C10H16BrCuN4S2 in No. 15 was studied in r²SCAN + spin-orbit coupling, where its r2SCAN gap with the coupling equals 3.11 eV.
Within r²SCAN, Pd7InGe2 in I4/mmm is found to have a permittivity at 633 nm (ε1) of -8.1 and a permittivity at 633 nm (ε2) of 19.
Within r²SCAN, taaffeite (Mg3BeAl8O16) is found to have an elastic constant (C11) of 375 GPa, an elastic constant (C12) of 136 GPa, an elastic constant (C13) of 98.1 GPa, an elastic constant (C33) of 421 GPa and an elastic constant (C44) of 103 GPa.
Within r²SCAN, Nb2CoGa3 in P63/mmc is found to have an electrons per atom (filled shells, Ga 4p) of 2.3 and a band centre from the Fermi level (filled shells, Ga 4p) of -4.15 eV.
potassium vanadium chloride (K2VCl6) in No. 71 was studied in r²SCAN+U+rVV10, where its other spins edge below the valence band top equals 0.36 eV and its other spins edge above the conduction band bottom equals 0.82 eV.
Within r²SCAN, lanthanum scandium iridium arsenide (La2ScIr4As3) in No. 115 is found to have a nearest neighbours (Ir–As) of 2.46 Å, a nearest neighbours (Sc–Ir) of 2.65 Å and a nearest neighbours (La–As) of 3.17 Å.
Within r²SCAN+rVV10, C13H7ClF3NO2S in No. 2 is found to have a volume of 11.0 Å³/atom.
the Pt-Zn-In compound PtZnIn4 in No. 123 was studied in r²SCAN, where its states at Fermi level with spin-orbit coupling equals 0.34 per eV per atom.
Sn6PTe3Se2 in C2/m was studied in r²SCAN+rVV10, where its electrons per atom (filled shells, Sn 5s) equals 1.8, its band centre from the Fermi level (filled shells, Sn 5s) equals -6.17 eV, its electrons per atom (filled shells, Sn 5p) equals 1.9, its electrons per atom (filled shells, P 3p) equals 3.7, its band centre from the Fermi level (filled shells, P 3p) equals -3.23 eV and its electrons per atom (filled shells, Te 5s) equals 1.8.
Within r²SCAN, radium cerium manganese sulfide (RaCe2MnS5) in No. 140 is found to have a band centre from the valence band top (filled shells, S 3p) of -3.18 eV.
Within r²SCAN, the Ta-Fe compound TaFe in No. 221 is found to have a site moments (Ta) of -0.31 μB and a site moments (Fe) of 1.59 μB.
Within r²SCAN, K4B10O15(OH)4 in No. 15 is found to have a shear modulus of 20.7 GPa, a Young's modulus of 52.3 GPa, a Poisson ratio of 0.26, a density of 2.34 g/cm³, a hydrostatic bulk modulus of 34.7 GPa and a universal anisotropy index of 1.4.
Within r²SCAN+rVV10 shifted to the HSE06 gap, C3N3Cl3 in C2/c is found to have an onset of direct absorption at 1 per μm of 5.35 eV, a computed onset above band gap of 0.13 eV, an onset of direct absorption at 10 per μm of 5.56 eV, a direct absorption at 589 nm of 0.00 per μm and an efficiency of an ideal solar cell 0.5 μm thick by direct absorption of 0.0 %.
Co6ZnGa5 in Cmmm was studied in r²SCAN, where its bulk modulus equals 165 GPa.
Nb2AuB2 in Cmmm was studied in r²SCAN, where its permittivity at 633 nm (ε1) equals 3.5 and its permittivity at 633 nm (ε2) equals 20.
Within r²SCAN, Li2ZnSiO4 in No. 14 is found to have an electron mass (along b) of 0.46 m_e, an electron mass (normal to the bc plane) of 0.48 m_e and an electron mass (along c) of 0.52 m_e.